Simulation summary

We ran r2SCAN meta-GGA on substitutional Sn on Si sites at the Σ11 (113)[1-10] STGB in fluorite CoSi2 (number of solute atoms per unit GB area = 2.13 nm⁻²) and found that its minimum Sn-Co distance is 2.54 Å, its minimum Sn-Si distance is 2.71 Å and its grain boundary expansion relative to the clean boundary, measured along the boundary normal is 0.17 Å.